FeRuP2 (space group #11)
functional: PBEsol+DMFT
largest paramagnetic-state d-shell local moment at long times: 0.289 μB
highest instantaneous on-site magnetic moment of the d electrons: 1.643 μB
ratio of the quasiparticle effective mass to the band mass: 1.405

AgNiB2Cl8 (space group #164)
functional: PBEsol+DMFT
largest paramagnetic-state d-shell local moment at long times: 0.970 μB
highest instantaneous on-site magnetic moment of the d electrons: 1.016 μB

Sc2FeGaC (space group P4/mmm)
functional: PBEsol+DMFT
largest paramagnetic-state d-shell local moment at long times: 0.489 μB
highest instantaneous on-site magnetic moment of the d electrons: 1.841 μB
ratio of the quasiparticle effective mass to the band mass: 1.397

Al2NiCoIr2Hf2 (space group #115)
functional: PBEsol+DMFT
largest paramagnetic-state d-shell local moment at long times: 0.734 μB
highest instantaneous on-site magnetic moment of the d electrons: 1.527 μB
ratio of the quasiparticle effective mass to the band mass: 1.836

IrCo7 (space group #139)
functional: PBEsol+DMFT
largest paramagnetic-state d-shell local moment at long times: 1.144 μB
highest instantaneous on-site magnetic moment of the d electrons: 1.728 μB
ratio of the quasiparticle effective mass to the band mass: 3.442

IrCo3 (space group Imm2)
functional: PBEsol+DMFT
largest paramagnetic-state d-shell local moment at long times: 0.641 μB
highest instantaneous on-site magnetic moment of the d electrons: 1.594 μB
ratio of the quasiparticle effective mass to the band mass: 1.925

manganese(II) nitride (space group #139), under uniaxial strain of +3% in the [001] direction, other dimensions fixed
functional: PBEsol+DMFT
remark: not the ground state
largest paramagnetic-state d-shell local moment at long times: 3.914 μB
highest instantaneous on-site magnetic moment of the d electrons: 4.054 μB

Hf2Mn3Fe (space group R-3m), +2.25% biaxial strain in the (10-10) plane, other dimensions held
functional: PBEsol+DMFT
largest paramagnetic-state d-shell local moment at long times: 1.030 μB
highest instantaneous on-site magnetic moment of the d electrons: 2.283 μB
ratio of the quasiparticle effective mass to the band mass: 2.051

Fe9PdPt2 (space group #123)
functional: PBEsol+DMFT
largest paramagnetic-state d-shell local moment at long times: 2.126 μB
highest instantaneous on-site magnetic moment of the d electrons: 2.551 μB

Sc4TiMnCo6 (space group P-3m1)
functional: PBEsol+DMFT
largest paramagnetic-state d-shell local moment at long times: 2.153 μB
highest instantaneous on-site magnetic moment of the d electrons: 2.836 μB
ratio of the quasiparticle effective mass to the band mass: 1.992

L12 Rh3Ta
functional: PBEsol+DMFT
largest paramagnetic-state d-shell local moment at long times: 0.058 μB
highest instantaneous on-site magnetic moment of the d electrons: 1.264 μB
ratio of the quasiparticle effective mass to the band mass: 1.131

SrRhNiBiSb (space group P4/nmm), +6.75% shear strain between [100] and [001]
functional: PBEsol+DMFT
largest paramagnetic-state d-shell local moment at long times: 0.111 μB
highest instantaneous on-site magnetic moment of the d electrons: 1.130 μB
ratio of the quasiparticle effective mass to the band mass: 1.170

CrRb3O8 (space group #121), keeping the K3CrO8 lattice
functional: PBEsol+DMFT
largest paramagnetic-state d-shell local moment at long times: 1.102 μB
highest instantaneous on-site magnetic moment of the d electrons: 1.830 μB

Co8Mn4VTa3 (space group #221), +1% equibiaxial strain in (111)
functional: PBEsol+DMFT
largest paramagnetic-state d-shell local moment at long times: 3.440 μB
highest instantaneous on-site magnetic moment of the d electrons: 3.619 μB

Co2YCaSi (space group #44), keeping the CaYCo2Ga lattice
functional: PBEsol+DMFT
largest paramagnetic-state d-shell local moment at long times: 0.330 μB
highest instantaneous on-site magnetic moment of the d electrons: 1.398 μB
ratio of the quasiparticle effective mass to the band mass: 1.539

MnBa2TeO6 (space group #123), P4/mmm site ordering, fraction of unlike pairs = 33%
functional: PBEsol+DMFT
largest paramagnetic-state d-shell local moment at long times: 4.171 μB
highest instantaneous on-site magnetic moment of the d electrons: 4.271 μB

Cr4ZrSe8 (space group P-3m1), +1.5% biaxial strain in the (0001) plane
functional: PBEsol+DMFT
largest paramagnetic-state d-shell local moment at long times: 3.083 μB
highest instantaneous on-site magnetic moment of the d electrons: 3.337 μB

Al4Cu7CoMn4 (space group #215)
functional: PBEsol+DMFT
largest paramagnetic-state d-shell local moment at long times: 3.241 μB
highest instantaneous on-site magnetic moment of the d electrons: 3.440 μB

TiLiSe2 (space group #166), keeping the LiCrSe2 lattice
functional: PBEsol+DMFT
largest paramagnetic-state d-shell local moment at long times: 0.497 μB
highest instantaneous on-site magnetic moment of the d electrons: 1.549 μB
ratio of the quasiparticle effective mass to the band mass: 1.565

Fe2Co (space group #63)
functional: PBEsol+DMFT
largest paramagnetic-state d-shell local moment at long times: 0.924 μB
highest instantaneous on-site magnetic moment of the d electrons: 2.027 μB
ratio of the quasiparticle effective mass to the band mass: 2.074

MnS (space group P42/mnm)
functional: PBEsol+DMFT
largest paramagnetic-state d-shell local moment at long times: 4.633 μB
highest instantaneous on-site magnetic moment of the d electrons: 4.672 μB

Al2Ru2Pr2C (space group #12)
functional: PBEsol+DMFT
largest paramagnetic-state d-shell local moment at long times: 0.048 μB
highest instantaneous on-site magnetic moment of the d electrons: 1.478 μB
ratio of the quasiparticle effective mass to the band mass: 1.042

Co3GaC (space group Pm-3m)
functional: PBEsol+DMFT
largest paramagnetic-state d-shell local moment at long times: 0.239 μB
highest instantaneous on-site magnetic moment of the d electrons: 1.440 μB
ratio of the quasiparticle effective mass to the band mass: 1.597

CoNiV2P4 (space group P-3m1)
functional: PBEsol+DMFT
largest paramagnetic-state d-shell local moment at long times: 0.154 μB
highest instantaneous on-site magnetic moment of the d electrons: 1.818 μB
ratio of the quasiparticle effective mass to the band mass: 1.209

Co6MoNb (space group #123)
functional: PBEsol+DMFT
largest paramagnetic-state d-shell local moment at long times: 0.541 μB
highest instantaneous on-site magnetic moment of the d electrons: 1.761 μB
ratio of the quasiparticle effective mass to the band mass: 1.695

Ti5Co6Cu (space group Immm)
functional: PBEsol+DMFT
largest paramagnetic-state d-shell local moment at long times: 0.271 μB
highest instantaneous on-site magnetic moment of the d electrons: 1.616 μB
ratio of the quasiparticle effective mass to the band mass: 1.421

Ni5GeS2 (space group #139)
functional: PBEsol+DMFT
largest paramagnetic-state d-shell local moment at long times: 0.100 μB
highest instantaneous on-site magnetic moment of the d electrons: 1.036 μB
ratio of the quasiparticle effective mass to the band mass: 1.375

InNi2PdSb (space group #156)
functional: PBEsol+DMFT
largest paramagnetic-state d-shell local moment at long times: 0.094 μB
highest instantaneous on-site magnetic moment of the d electrons: 0.982 μB
ratio of the quasiparticle effective mass to the band mass: 1.279

AlNbHf2 (space group #63)
functional: PBEsol+DMFT
largest paramagnetic-state d-shell local moment at long times: 0.164 μB
highest instantaneous on-site magnetic moment of the d electrons: 1.736 μB
ratio of the quasiparticle effective mass to the band mass: 1.067

FeYC2 (space group #38)
functional: PBEsol+DMFT
largest paramagnetic-state d-shell local moment at long times: 0.523 μB
highest instantaneous on-site magnetic moment of the d electrons: 1.812 μB
ratio of the quasiparticle effective mass to the band mass: 1.521

Pd2Y (space group #227)
functional: PBEsol+DMFT
largest paramagnetic-state d-shell local moment at long times: 0.000 μB
highest instantaneous on-site magnetic moment of the d electrons: 0.716 μB
ratio of the quasiparticle effective mass to the band mass: 1.014

V2MgO4 (space group #63)
functional: PBEsol+DMFT
remark: not the ground state
largest paramagnetic-state d-shell local moment at long times: 1.588 μB
highest instantaneous on-site magnetic moment of the d electrons: 2.033 μB
ratio of the quasiparticle effective mass to the band mass: 4.338